Computed values

compound	space group	system	functional	e-ph coupling constant	electron mean free path (EMFP) at 300 K [nm]
W<sub>3</sub>NbC<sub>2</sub>N<sub>2</sub>	Pmm2, #25	constrained to the Ta<sub>3</sub>NbC<sub>2</sub>N<sub>2</sub> lattice	r2SCAN	0.527	5.662